Computed values

Compound, Symmetry, Case, Theory, Remark, Result
Fe₂Mn₂Pt₃, C2/m, -, PBEsol, not the ground state, density of states within about 0.2 eV of the Fermi level 0.842 states/eV per atom; spin polarisation near the Fermi level 1.51 %; largest spin moment on one atom 3.472 μB
MnCo2Al, Fm-3m, +1.5% biaxial strain in the (001) plane, LDA, -, density of states within about 0.2 eV of the Fermi level 0.572 states/eV per atom; mean Fermi velocity 1.475 10⁵ m/s; spin polarisation near the Fermi level 84.99 %; largest spin moment on one atom 2.478 μB; magnetocrystalline anisotropy (positive for an easy axis) -0.033 meV/atom; magnetocrystalline anisotropy per volume (positive for an easy axis) -0.475 MJ/m³
B₂Co₂LaN₃Y₂, I4/mmm, -, OFR2, -, density of states within about 0.2 eV of the Fermi level 0.266 states/eV per atom
Al₂CuPtTi₂, P6̄m2, -2.4% axial strain along [11̄00] at fixed cross-section, OFR2, -, density of states within about 0.2 eV of the Fermi level 0.859 states/eV per atom
FeNbNi₂, P4/mmm, -, HSE06, -, density of states within about 0.2 eV of the Fermi level 0.405 states/eV per atom; spin polarisation near the Fermi level -43.33 %; largest spin moment on one atom 3.137 μB
Bi₂Cd₄O, I4/mmm, lattice fixed to that of Ca₄Bi₂O, r2SCAN+rVV10, -, density of states within about 0.2 eV of the Fermi level 0.370 states/eV per atom
Au₂Nb₃, I4/mmm, "under biaxial strain of +1% in the (001) plane, other dimensions fixed", SCAN, -, density of states within about 0.2 eV of the Fermi level 0.658 states/eV per atom
C₂FeN₃Ti₄, R3m, -, LDA, -, density of states within about 0.2 eV of the Fermi level 0.257 states/eV per atom
Mg2Pt4B, Cmmm, "-3% biaxial strain in the (001) plane, other dimensions held", MS-PBEl, -, density of states within about 0.2 eV of the Fermi level 0.291 states/eV per atom
C₄OSn₅, R3̄m, -, SOGGA, -, density of states within about 0.2 eV of the Fermi level 0.195 states/eV per atom
RhSc₂V₃, R3̄m, -, WC, -, density of states within about 0.2 eV of the Fermi level 1.613 states/eV per atom
Au5NiP, P4/mmm, -, vdW-DF3-opt1, -, density of states within about 0.2 eV of the Fermi level 0.590 states/eV per atom